First-principles data

HSE06 run on amorphous SiO2 on an amorphous InGaZnO4 substrate, O atom (bonded to 1 N at 1.47 Å, 1 Ga at 1.93 Å and 1 In at 2.25 Å; bonded to the added N; 1.6 Å into the amorphous InGaZnO4 from the interface) at an O vacancy with added N (charge +1; 0.3 Å into the amorphous InGaZnO4 from the interface) in a stack (remark: one small model of the interface; includes a wider rearrangement of the stack) finished: intrinsic-atomic-orbital (IAO) charge of O (ground state) = -0.52 e
HSE06 run on GeO2/Ge(001) stack, O atom (bonded to 2 Ge at 1.74 to 1.76 Å with an angle of 151°; 3.0 Å from the defect's centre; 1.3 Å into the amorphous GeO2 from the interface) at an O vacancy (charge 0; 0.1 Å into the amorphous GeO2 from the interface) in a stack (remark: one small model of the interface) finished: intrinsic-atomic-orbital (IAO) charge of O (ground state) = -0.83 e